Computed values

MgCoF5 (space group Immm) / r2SCAN+U / electron density of states mass 27 m_e / effective density of conduction states at 300 K 3.5e+21 per cm³ / distance to the next conduction band of its spin 0.00 eV / hole mass 7.5 m_e / hole density of states mass 14 m_e / effective density of valence states at 300 K 1.4e+21 per cm³
Tl3AgMo2O8 (space group P-3m1) / r2SCAN meta-GGA / calculated band gap 3.45 eV
Mg1 Pd2 Zr2 (space group P4/mbm, #127) / r2SCAN meta-GGA (remark: metallic, and in good metals electrons carry most of the heat) / bulk over shear modulus 2.91 / longitudinal sound speed 4.99 km/s / transverse sound speed 2.42 km/s / mean sound speed 2.72 km/s / Debye temperature 302 K / minimum lattice thermal conductivity 0.76 W/(m K)
Zr3Ga5 (space group Cmcm) / r2SCAN meta-GGA / colour CIELAB (L*) 75 / colour CIELAB (a*) 1 / colour CIELAB (b*) -2 / colour CIELAB (C*) 2